orthorhombic HfO2 (Pbcn, nonpolar) doped with 6.25 cation% V and 3.12 anion% N, zero pressure, one Hf30V2O62N2 SQS
functional: r2SCAN+rVV10
Bader charge of V (average): 2.23 e
Bader charge of Hf (average): 2.73 e
Bader charge of O (average): -1.35 e
Bader charge of N (average): -1.25 e